| compound | system | method | perpendicular kinetic energy E⊥ of SiF at 8.34 fs [eV] | perpendicular kinetic energy E⊥ of SiF at 17.09 fs [eV] | perpendicular kinetic energy E⊥ of SiF at 27.59 fs [eV] | perpendicular kinetic energy E⊥ of SiF at 39.59 fs [eV] | perpendicular kinetic energy E⊥ of SiF at 53.09 fs [eV] | perpendicular kinetic energy E⊥ of SiF at 71.09 fs [eV] |
|---|---|---|---|---|---|---|---|---|
| Si(110), with one H on each top Si atom, then modified (H replaced by F: 2.4 per nm²) | recoil ejection of SiF from the surface, kick along the outward normal to the group SiF as a whole, which has 3 Si-Si bonds to the surface and whose Si lies 1.31 Å below the highest atom, 1.25 nm² cell at 0 K, one trajectory after a recoil of 10.07 eV | r2SCAN molecular dynamics | 9.10 | 7.20 | 5.03 | 3.43 | 2.40 | 1.60 |